Computed values

According to r²SCAN, Ge2ZrTiO8 (P2) (-0.75% biaxial strain in the (001) plane) has a longest distance from Ge to its first shell of neighbours of 2.012 Å and a strain normal to the (001) plane of 1.025 %.
At the PBE level, ordered Ge0.5Si0.5O2 (C2) (+4.5% biaxial strain parallel to (001)) shows a longest distance from Ge to its first shell of neighbours of 1.760 Å and a strain normal to the (001) plane of -0.803 %.
At the PBE level, thortveitite-type indium germanate (12 GPa) shows a longest distance from Ge to its first shell of neighbours of 1.768 Å and a change in volume of -8.203 %.
According to r²SCAN, Ge3C (C2/m) (+2% biaxial strain parallel to (010)) has a longest distance from Ge to its first shell of neighbours of 2.180 Å and a strain normal to the (010) plane of -0.693 %.
At the PBEsol level, Ge3Si3N8 (C2) (+4.5% biaxial strain in the (100) plane) shows a longest distance from Ge to its first shell of neighbours of 1.890 Å and a strain normal to the (100) plane of -4.929 %.
At the PBE level, Pt3PdGeSi3 (Pm) (-1.5% biaxial strain in the (010) plane) shows a longest distance from Ge to its first shell of neighbours of 2.940 Å and a strain normal to the (010) plane of 1.812 %.
At the r²SCAN level, ordered Sn0.75Ge0.25O2 (Immm) (+1.5% biaxial strain parallel to (100)) shows a longest distance from Ge to its first shell of neighbours of 2.003 Å and a strain normal to the (100) plane of -0.936 %.
According to PBE, PbGe5 (C2/m) (under uniaxial strain of +3% in the [100] direction) has a longest distance from Ge to its first shell of neighbours of 2.726 Å and a mean transverse strain of -0.761 %.
At the rev-vdW-DF2 level, ordered GeS0.25Se0.75 (Pm) (-1% biaxial strain parallel to (001)) shows a longest distance from Ge to its first shell of neighbours of 2.607 Å and a strain normal to the (001) plane of 0.331 %.
At the PBE+D3(BJ) level, Ge5SiP6 (Cm) (under uniaxial strain of +2.4% in the [100] direction) shows a longest distance from Ge to its first shell of neighbours of 2.484 Å and a mean transverse strain of -0.213 %.
At the PBEsol level, Li4GeO4 (lithium orthogermanate) (P-1) (+1% biaxial strain parallel to (001)) shows a longest distance from Ge to its first shell of neighbours of 1.792 Å and a strain normal to the (001) plane of -0.595 %.
At the PBEsol level, ordered YRe2Si0.5Ge0.5C (Amm2) shows a longest distance from Ge to its first shell of neighbours of 2.516 Å.
At the PBE level, GeSi2N4 (P21/m) (-0.8% biaxial strain parallel to (001)) shows a longest distance from Ge to its first shell of neighbours of 1.868 Å and a strain normal to the (001) plane of 0.595 %.
At the PBE level, GeSi2O6 (C222) (+3% uniaxial strain along [010]) shows a longest distance from Ge to its first shell of neighbours of 1.749 Å and a mean transverse strain of -0.970 %.
According to r²SCAN, ordered Ge0.25Si0.75 (C2/m) (2 GPa) has a longest distance from Ge to its first shell of neighbours of 2.422 Å and a change in volume of -2.075 %.
At the PBEsol level, ordered Sn0.1Ge0.9 (Imm2) (under uniaxial strain of +0.8% in the [001] direction) shows a longest distance from Ge to its first shell of neighbours of 2.632 Å and a mean transverse strain of -0.221 %.
According to PBEsol, GeSi5N8 (Pm) (-1% biaxial strain in the (001) plane) has a longest distance from Ge to its first shell of neighbours of 1.828 Å and a strain normal to the (001) plane of 0.747 %.
At the PBEsol level, SnGeTi2O8 (Pmmm) (+0.8% uniaxial strain along [001]) shows a longest distance from Ge to its first shell of neighbours of 1.977 Å and a mean transverse strain of -0.080 %.
According to PBEsol, CrGe2S3 (Immm) (under uniaxial strain of +1.2% in the [001] direction) has a longest distance from Ge to its first shell of neighbours of 2.740 Å and a mean transverse strain of -0.388 %.
At the PBEsol level, ordered Si0.5Ge0.5 (Imm2) (under uniaxial strain of -1.6% in the [100] direction) shows a longest distance from Ge to its first shell of neighbours of 2.424 Å and a mean transverse strain of 0.322 %.
According to r²SCAN, IrNiGeSi (Pmc21) (under uniaxial strain of +2.4% in the [001] direction) has a longest distance from Ge to its first shell of neighbours of 2.783 Å and a mean transverse strain of -0.993 %.
According to r²SCAN+D3(BJ), GeS2 (Ibam) has a longest distance from Ge to its first shell of neighbours of 2.227 Å.
According to PBEsol, Na2In2GeS6 (Cc) (+0.8% uniaxial strain along [001]) has a longest distance from Ge to its first shell of neighbours of 2.242 Å and a mean transverse strain of -0.212 %.
According to r²SCAN, LuGe2 (Cmmm) (-2% biaxial strain in the (100) plane) has a longest distance from Ge to its first shell of neighbours of 2.933 Å and a strain normal to the (100) plane of 1.211 %.